First-principles data

rigid-ion Morse (force field) run on BaSrCa2Ti4O12 in I4/mmm, +2% biaxial strain in the (001) plane finished: elastic strain energy = 7.474 meV per atom, half-trace of the in-plane stress tensor (compression negative) = 4.855 GPa